Computed values

Calculations on orthorhombic W12MoNb2Ta in Fmmm with HSE12s yield a density of states within about 0.4 eV of the Fermi energy of 0.336 states/eV per atom.
Calculations on rhombohedral ZnRh4Sc3 in R-3m with TASK (remark: doubtful: the k-mesh, or the interpolation on it, may be too coarse) yield a density of states within about 0.4 eV of the Fermi energy of 0.279 states/eV per atom.
With r²SCAN, we obtain for neutral antisite niobium on the molybdenum sublattice (site 3 of 3) in tetragonal Al4Mo11Nb in I-42m (32-atom supercell) (remark: doubtful: the average over energy may be far from the value at the Fermi level itself, and can even change the other way) a density of states within about 0.4 eV of the Fermi energy of 0.386 states/eV per atom.
With HSE, we obtain for tetragonal Al2MoW5 in P-4m2 a density of states within about 0.4 eV of the Fermi energy of 0.327 states/eV per atom.
Calculations on a substitutional cobalt impurity at the nickel site (site 3 of 5) in tetragonal AlNi12As3 in P4/mmm (8.33% Co doping) with GGA-PBEsol yield a density of states within about 0.4 eV of the Fermi energy of 0.791 states/eV per atom, a spin polarisation near the Fermi level of -3.61 %, a net spin magnetization integrated over the cell of 0.622 Bohr magnetons and a maximum local spin moment of 0.403 Bohr magnetons.
With TM, we obtain for a substitutional copper impurity at the nickel site in tetragonal NiMnN2 in I-42d (1 of 8 replaced) a density of states within about 0.4 eV of the Fermi energy of 0.699 states/eV per atom.
Calculations on Na3Pt10Si5 in R32 with MN15-L yield a density of states within about 0.4 eV of the Fermi energy of 0.325 states/eV per atom.
With HSE, we obtain for monoclinic Ni4CuCo3 in P2/m a density of states within about 0.4 eV of the Fermi energy of 0.307 states/eV per atom, a spin polarisation near the Fermi level of -30.72 % and a maximum local spin moment of 2.150 Bohr magnetons.